| compound | symmetry | functional | remark | result |
|---|---|---|---|---|
| AuCrO4 | No. 2 | Boltzmann equation in r2SCAN+U | without scattering by spins | κL,max/κL,min at 300 K from the r²SCAN+U phonon BTE 2.47; κ_lat along the lowest-conductivity axis (T = 300 K, BTE, r²SCAN+U) 6.13 W/(m K); average lattice thermal conductivity at 300 K from the Boltzmann transport equation with r2SCAN+U 11.42 W/(m K) |
| MgMn2As2 | No. 164 | DFT-HSE06 | - | calculated smallest direct band-gap energy Eg,dir 1.78 eV; calculated band-gap energy (incl. SOC) 1.59 eV |
| Mg3Zn2Ga3 (131) surface | No. 63 | DFT-r2SCAN | - | work function 4.1 eV |
| alpha-scandium | - | r2SCAN+rVV10 | - | maximum local moment m_max 0.45 μ_B; saturation magnetization 0.32 T; magnitude of the spin polarisation P at the Fermi energy 16 %; energetic preference for ferromagnetism over the lowest-lying alternative ordering 14 meV per magnetic atom |